| Formula | Space group | Method | K$_0$ [GPa] |
|---|---|---|---|
| Ba1 Cu1 Zn2 | Cmcm | r²SCAN | 46 |